Simulation summary

DFT-PBEsol run on aluminum [Fm-3m], sessile Lomer edge dislocation, Burgers vector 1/2⟨110⟩, line along ⟨110⟩, glide plane (001), core structure: spread on (001), dipole array with cores 42 Å apart (remark: not checked against measurements) finished: line energy of the dislocation, sum of core energy and elastic strain energy = 0.800 eV/Å, dislocation formation volume per unit length = 11.5 Å³/Å
ωB97M-V//ωB97X-D3(BJ) run on gaseous TeF3, name: tellurium trifluoride finished: Te(5p) character of the hole left by vertical ionisation = 74 %, F(2p) character of the hole left by vertical ionisation = 24 %, r_rms of the orbital vacated on vertical ionisation = 1.6 Å
r2SCAN+rVV10 run on a-SiBCN containing 8 at.% H (Si28B24N54C8H10 cell), reaction B-N + NH3 → B-NH2 + H-N of one molecule with one B-N bond, at one 1.51 Å bond picked for a low product, with the attacked B bonded to 3 N, and the leaving N to 1 B and 2 Si at angles of 96° and 105° to the bond (remark: barely checked against measurements; the glass is a bond-switching model; other bonds change too; this glass's gap and easiest reactions may be those of defects; probably about 0.2 eV too low, to judge by coupled cluster on molecules; the search may have missed a lower form) finished: transition-state energy relative to the gas-phase molecule and pristine glass = 6.35 eV, activation barrier ΔE‡ referenced to the molecule's most stable precursor state at the bond = 7.01 eV
HSE06 on r2SCAN geometries run on amorphous In-Ga-Zn-O (In:Ga:Zn = 1:3:6), O atom (bonded to 1 In and 3 Zn; 3.42 Å from the defect) at an O vacancy (charge +2; the missing O was bonded to 1 Ga and 3 Zn; nearest metals Zn at 1.9 Å, Zn at 2.4 Å, Ga at 2.8 Å, Zn at 3.0 Å and Zn at 3.1 Å) (remark: such values missed their lab check; a learned potential made the glass) finished: ¹⁷O C_Q = -2.29 MHz
transition-state theory on r2SCAN+rVV10 run on isolated Ti adatom on Ta(110) (remark: this method missed its lab check on barriers; functionals disagree on its spin) finished: Γ_hop per path in the easiest direction at 25 °C = 1.4e+09 s⁻¹, Γ_hop per path in the easiest direction at 100 °C = 5.9e+09 s⁻¹, Γ_hop per path in the easiest direction at 250 °C = 3.1e+10 s⁻¹, Γ_hop per path in the easiest direction at 400 °C = 7.9e+10 s⁻¹
rev-vdW-DF2 run on NiCp adsorbed on Al/Ni-terminated NiAl(110) precovered with 1.8 Ni(Cp) per nm², 1.64 nm² cell (remark: this method missed its lab check on clean surfaces) finished: formation energy, ΔE_form, using solid Ni, CH4 gas and H2 gas as references = 5.05 eV
DFT-r2SCAN run on amorphous In-Ga-Zn oxide (In:Ga:Zn = 2:1:1), O atom (bonded to 2 In and 2 Ga at 1.88 to 2.51 Å), defect-free, quenched sample 4 (remark: such values missed their lab check; a learned potential made the glass; the sign means little, as η is near 1) finished: ¹⁷O C_Q = 2.72 MHz, asymmetry parameter η of the electric field gradient tensor = 0.98
DFT-r2SCAN run on ZnTe [F-43m], antiphase boundary on (110), after sliding sideways from the ideal structure, under 3% compressive strain along the plane's normal, counting the work against that constant stress, repeated every 30 Å (remark: not checked against measurements) finished: calculated decrease in band gap = 0.979 eV, ΔE_v relative to the perfect crystal = 0.508 eV, E_CBM − E_CBM(perfect crystal) = -0.471 eV
DFT-r2SCAN run on amorphous InGaZnO4, Zn atom (bonded to 4 O; 3.27 Å from the defect) at an O vacancy (charge 0; the missing O was bonded to 1 Ga and 2 Zn; nearest metals Zn at 1.6 Å, Ga at 1.7 Å, Zn at 1.8 Å, Zn at 2.7 Å and Zn at 3.3 Å) (remark: such values missed their lab check; a learned potential made the glass) finished: C_Q (e²qQ/h) of ⁶⁷Zn = -13.5 MHz, asymmetry parameter η of the electric field gradient tensor = 0.25
harmonic transition-state theory on RPBE//rev-vdW-DF2 run on the reaction Mo(CO)6* + O* → Mo(CO)5* + CO2* on Mo(110) precovered with 4.6 O per nm², 1.75 nm² cell (remark: the barrier may be too high, as the path starts above the reactants' lowest state; may be too fast, as any rise to the separated fragments isn't counted) finished: log10 of the forward rate constant in s⁻¹ at 200 °C, per site at unit coverages = -9.5, log10 of the forward rate constant in s⁻¹ at 300 °C, per site at unit coverages = -5.6, log10 of the forward rate constant in s⁻¹ at 400 °C, per site at unit coverages = -2.9
r2SCAN+rVV10 run on wurtzite AlN alloyed with Zn and Zr at 25% and 25% of the cation sites, respectively, stress-free, one quasi-random Al24Zn12Zr12N48 cell finished: longitudinal acoustic velocity along c (open circuit) = 7.40 km s⁻¹
HSE06 on r2SCAN geometries run on silicon [Fd-3m], undissociated screw dislocation with interstitial H at its core,, Burgers vector 1/2⟨110⟩, line along ⟨110⟩, core structure: glide set, reconstructed with a double period, one defect per 15.4 Å of line (remark: not checked against measurements) finished: lowest-formation-energy charge state in the dislocation core, E_F at midgap = 1 e, equilibrium charge state q in the bulk for E_F = E_VBM + E_g/2 = 1 e, core-site defect level (+1/0) above bulk E_v = 0.59 eV, ε(+1/-1) − E_VBM in the bulk = 0.81 eV
DFT-HSE06 run on 4H-SiC [P63mc], As on Si's site next to a vacancy of C, in its lowest form at each charge (remark: not checked against measurements) finished: ΔE^f (q = 0, hydrostatic, ΔV/V_0 = -1.5%) = 19 meV, ΔE^f (q = 0, hydrostatic, ΔV/V_0 = +1.5%) = -30 meV, change in defect formation energy at +2% biaxial strain in the (001) plane for charge state 0 = -18 meV, ΔE_form (-1% strain, uniaxial stress ∥ [100], q = 0, most stable orientation) = -165 meV, ΔE_form (+1% strain, uniaxial stress ∥ [100], q = 0, most stable orientation) = -78 meV
r2SCAN+rVV10 run on barium-doped Hf0.5Zr0.5O2 in the polar Pca2_1 phase, Ba on 3.12% of cation sites with compensating V_O on 1.56% of O sites, (111) film at -2% biaxial strain, one quasi-random Zr16Hf15BaO63 cell finished: mass per unit volume = 8.305 g/cm^3, effective frequency of the polar phonons = 315 cm^-1
r2SCAN-D4//ωB97X-D3(BJ) run on gaseous NiCl2(OH2)⁺, doublet, cation of: aquadichloronickel finished: electronic spin-state splitting E_quartet − E_doublet = 0.22 eV
DFT-r2SCAN run on zinc-doped Hf0.5Zr0.5O2 in the polar Pca2_1 phase, Zn on 3.12% of cation sites with compensating V_O on 1.56% of O sites, (001) film at 0% biaxial strain, one quasi-random Zr16Hf15ZnO63 cell (remark: not checked against measurements) finished: calculated E_gap (counting any defect levels) = 4.0 eV
r2SCAN+rVV10 run on Co(0001) carrying one adatom, added Co atom (originally bonded to 3 Co), 1.31 nm² cell finished: atoms-in-molecules (AIM) Bader charge of Co = 0.11 e, minimum Co-surface bond length = 2.24 Å
harmonic transition-state theory on rev-vdW-DF2 run on the reaction CO* → C* + O* on W(110) (remark: this method missed its lab check on barriers) finished: lg(k_fwd/s⁻¹) at 200 °C = 6.1, lg(k_fwd/s⁻¹) at 300 °C = 7.2, lg(k_fwd/s⁻¹) at 400 °C = 8.0, log10(k_rev/s⁻¹) at 300 °C, per site at unit coverages = -8.4, log10 of the reactive sticking coefficient at 300 °C = 0.0
HISS run on O vacancy near the SiO2/polar-GaN interfaces, 5.8 Å into the amorphous SiO2 from interface 1, the Ga face, (0001), of GaN against SiO2, at a site bonded to 2 Si (remark: one site in one model; a metastable level in HSE06; includes a wider rearrangement of the stack; not converged with the cell's size; the same calculation in HSE06 missed its lab check) finished: (+2/+1) charge transition level above the VBM of GaN = 3.71 eV, (+1/0) charge transition level above the VBM of GaN = 1.83 eV
ωB97M-V//r2SCAN+rVV10 run on a-HfO2 (6.7 OH/nm²), reaction MoCl5 → MoCl4* + Cl*, 1.19 nm² cell (remark: not checked against measurements; one patch of a glass that a learned potential made; other bonds change too) finished: final-state energy with products adsorbed, relative to reactants at infinite separation = -3.93 eV
DFT-r2SCAN run on zinc(II) selenide [F-43m], (111) intrinsic stacking fault, with 2×10²⁰ free electrons per cm³ finished: expansion normal to the fault plane = 0.025 Å
DFT-r2SCAN run on layered hexagonal (held flat) AlN with Mg on 25% of the cation sites and Ti on 25% of the cation sites, stress-free, one quasi-random Al24Mg12Ti12N48 cell (remark: not checked against measurements) finished: a-axis length = 3.411 Å, lattice parameter c = 4.212 Å
LAK + Landauer transport run on B at the grain boundary of a Σ3 (112)[1-10] symmetric tilt bicrystal of fcc Rh, interstitial, 5.65 solute atoms per nm² (remark: the same calculation in r2SCAN missed its lab check on pure metals' clean boundaries; the functionals differ widely on the added resistance; may not be converged) finished: segregation-induced change in GB specific resistance = 0.026 fΩ m², area-normalized resistance = 0.374 fΩ m², mean electron reflection probability = 46.6 %, Landauer–Büttiker conductance per unit area = 1.247 ×10¹⁵ S/m²
PBE0-D3(BJ) run on gas-phase reaction [Ta(NMe2)5]2 → 2 Ta(NMe2)5 (remark: not checked against measurements; the dimer is a loose pair) finished: dissociation enthalpy (T = 298 K) = 27.2 kJ/mol, reaction entropy ΔS_r (298 K, 1 bar) = 187 J/(mol K)
PBEsol + Landauer transport run on S substituting for Co at the Σ11 (113)[1-10] symmetric tilt grain boundary in fluorite CoSi2, 1.07 solute atoms per nm² (remark: the same calculation in r2SCAN missed its lab check on pure metals' clean boundaries; may not be converged) finished: segregation-induced change in GB specific resistance = 0.16 fΩ m², area-normalized resistance = 2.04 fΩ m², mean electron reflection probability = 62.3 %, Landauer–Büttiker conductance per unit area = 0.3059 ×10¹⁵ S/m²
r2SCAN + Boltzmann transport with electron-phonon scattering run on C2CoLu [Amm2], axes a < b < c (remark: this method missed its lab check) finished: a-axis phonon-limited resistivity at 295 K = 26.6 micro-ohm cm, phonon-limited electrical resistivity along b at 295 K = 75.6 micro-ohm cm, ρ_ph along the c axis at 295 K = 51.3 micro-ohm cm, phonon-limited resistivity 3/Tr(σ) at 295 K = 42.7 micro-ohm cm, EMFP at 295 K (ρλ product / phonon-limited resistivity) = 4.85 nm
RPBE//rev-vdW-DF2 run on an adlayer of CH3O on Cu(111), 0.9 nm² cell (remark: the surface itself rearranges; at best metastable in rev-vdW-DF2; a forced packing, past saturation) finished: mean energy of formation per adspecies at a surface density of 11.1 nm⁻², relative to CH4(g), H2O(g) and H2(g) = 2.63 eV
LAK on r2SCAN geometries run on In-Zn-O in the amorphous phase (In:Zn at. ratio 1:3), O atom (bonded to 2 In and 2 Zn at 2.01 to 2.16 Å), defect-free, quenched sample 3 (remark: such values missed their lab check; a learned potential made the glass) finished: ¹⁷O C_Q = -1.90 MHz
optB88-vdW run on HBr adsorbed on bare C54-TiSi2(001), coverage 0.64 per nm², reacted: split into Br (on Ti) and H (on Si and Ti), 1 Br-H bond opened (remark: not checked against measurements; the thin slab distorts; the surface is metastable, as it has a lower form; other products may be lower) finished: reactive chemisorption energy, gas-phase reference (negative = exothermic) = -2.40 eV
r2SCAN+rVV10 run on wurtzite-phase Al0.67Sc0.33N(0001) layer between two platinum (111) contacts held at the same potential, 8 cation planes thick, ordered alloy with zigzag chains of the rarer cation, at -2% biaxial strain, fcc Pt strained to fit the film, abrupt single-domain model, planes counted from the interface that the polarization points away from (remark: not checked against measurements) finished: Fermi-level density of states of cation layer 7 = 0.0064 per eV per cation, Fermi-level density of states of cation layer 8 = 0.017 per eV per cation
r2SCAN+rVV10 run on vacuum-separated Hf0.5Zr0.5O2 (110) slab containing 4 cation planes and constructed from the tetragonal structure (space group P42/nmc), indexed on a 3.6 × 3.6 × 5.2 Å cell, Hf and Zr in alternate planes, bare, held to its symmetry (remark: not checked against measurements; keeps its phase only while its symmetry is held) finished: specific surface energy (mean of both faces) = 2.4 J/m2, E − E(bulk monoclinic P21/c) = 1079.2 meV per cation, energy relative to the most stable structure found for this film = 317 meV per cation, absolute vacuum-level difference between the two surfaces = 0.00 eV
DFT-r2SCAN run on In-Zn-O in the amorphous phase (In:Zn at. ratio 1:1), O atom (bonded to 1 In and 3 Zn; 3.38 Å from the defect) at interstitial H (charge -1; as a hydroxyl; nearest metals Zn at 2.5 Å, Zn at 2.5 Å, Zn at 2.6 Å, In at 2.6 Å and In at 2.6 Å) (remark: not checked against measurements; a learned potential made the glass; metals trap two of the electrons, and in HSE06 such forms are almost never as stable as charge +1; without the cell's charged background, about 0.2 eV higher per unit of positive charge; with the core hole its sign may differ) finished: O 1s binding energy shift without final-state effects, relative to the O average in the defect-free film = -0.28 eV, ΔE_B(O 1s, initial state) with respect to the same site in the defect-free cell = -0.40 eV